DFT results

A sheet of Sb2OTe2 (-1.5% biaxial strain in its plane) was studied in PBE+D3(BJ), where its CBM depth below vacuum equals 3.78 eV.